Task: estimate the SevenNet-l3i5 (machine-learned potential) result for Cd1 Cs1 F5 K2 in #71.
Answer: E_f -2.62 eV atom⁻¹